Formula & Space group & Case & Method & Remark & Result \\
\hline
wurtzite aluminum nitride & P6$_{3}$mc & substitutional Si impurity at the N site & r2SCAN with HSE06 band edges & further charges may be stable & emission width at 300 K (hole capture at charge -1) 0.56 eV \\
orthorhombic TiNiSi & - & dilute substitutional B impurity at the Si site & r²SCAN & - & heat of solution at saturation 0.75 eV; change of volume -7.3 Å³ per solute atom \\
silver chromium sulfide (AgCr$_{2}$S$_{4}$) & Fd-3m & (1 1 1) facet, top layer a half-occupied layer of Cr, then Ag & r²SCAN & - & surface energy 0.86 J/m² \\
(Mg$_{0.9285}$Ni$_{0.0715}$)$_{2}$Si & Fm-3m & random-alloy phase & r²SCAN & - & mixing energy 74.6 meV/atom; interaction parameter 1.688 eV per shared site; net spin moment 0.00 μB/atom; density 2.20 g/cm³; volume above Vegard's law 0.4 % \\
Sc$_{3}$ZrCu$_{4}$ intermetallic & P4/mmm & (1 1 0) facet, top layer Sc$_{3}$ZrCu$_{4}$, then Sc$_{3}$ZrCu$_{4}$ & r²SCAN & - & work function 3.61 eV \\
Sc2W3O12 & Pbcn & (100) surface, ending in O over O and WO, from the bulk band edges & HSE & - & ionization potential 9.45 eV \\
ordered Sn$_{0.5}$Ge$_{0.5}$O$_{2}$ & Cmmm & substitutional Al impurity at the Sn site & HSE & further charges may be stable & transition level above valence band (0/-1) 0.79 eV; transition level below conduction band (0/-1) 2.18 eV \\
wurtzite beryllia & - & migration of the B interstitial, -1 charge state & CCSD(T) embedded in RPA+ & this method missed its lab check & migration barrier (within the (0 0 1) plane) 0.99 eV \\
Dion–Jacobson CsBa$_{2}$Ta$_{3}$O$_{10}$ & - & Ba vacancy defect & r2SCAN with HSE06 band edges & - & unpaired electrons (charge +1) 1; unpaired electrons (charge 0) 0.00; unpaired electrons (charge -2) 0.00 \\
4H-SnS2 & P63mc & interstitial S & HSE & further charges may be stable & transition level above valence band (+4/+3) 0.65 eV; transition level below conduction band (+4/+3) 1.50 eV; transition level above valence band (+3/+2) 0.70 eV; transition level below conduction band (+3/+2) 1.45 eV; transition level above valence band (+2/0) 1.13 eV; transition level below conduction band (+2/0) 1.02 eV \\
m-hafnium dioxide & - & substitutional In impurity at the Hf site neighboring a substitutional Si impurity at the Hf site & HSE & some electrons of In_Hf–Si_Hf(-3) may be the host's own; shallow levels aren't counted & lowest stable charge -3 e \\
strontium aluminum oxide (Sr$_{2}$Al$_{2}$O$_{5}$) & Ima2 & O vacancy defect, site 8c at 0.01 0.75 0.25 & r2SCAN with HSE06 band edges & further charges may be stable & transition level above valence band (+2/+1) 3.05 eV; transition level below conduction band (+2/+1) 1.52 eV; transition level above valence band (+1/0) 3.77 eV; transition level below conduction band (+1/0) 0.80 eV \\